tetragonal Tl2HgSnTe4 (space group I-42m, no. 121) was studied in r2SCAN with spin-orbit coupling, where its inversion energy by r2SCAN (negative if inverted) equals 0.98 eV.
Within r2SCAN with spin-orbit coupling, rhombohedral thallium bismuth sulfide (space group R-3m, no. 166) is found to have an inversion energy by r2SCAN (negative if inverted) of 0.11 eV.
Within r2SCAN with spin-orbit coupling, cubic NaLi2Ir (space group Fm-3m, no. 225) is found to have an inversion energy by r2SCAN (negative if inverted) of -1.23 eV.
Within r2SCAN with spin-orbit coupling, Bi2Te3 (space group P-3m1) is found to have an inversion energy by r2SCAN (negative if inverted) of -0.06 eV.